First-principles data

| Compound | Case | Method | Remark | ΔE vs. polar Pca21 film [meV per formula unit] |
|---|---|---|---|---|
| antipolar Pbca phase of HfO2 with Sc substituted on 12.5% of the cation sites and 3.12% of the O sites vacant for charge compensation | coherent with the (111) plane of the polar phase at -2% biaxial strain, in its own most stable orientation, one SQS supercell (Hf28Sc4O62) | DFT (r2SCAN) | not checked against measurements | -13.4 |